| compound | system | method | remark | transition level above valence band of orthorhombic Hf0.5Zr0.5O2 (+1/0) [eV] |
|---|---|---|---|---|
| O vacancy near the interface of orthorhombic Hf0.5Zr0.5O2(100) on amorphous SiO2 | 0.6 Å from interface 1 in a-SiO2, coordinated by 1 Hf and 1 Si | r²SCAN | one site in one model; a metastable level in HSE06; the same calculation in HSE06 missed its lab check | 2.07 |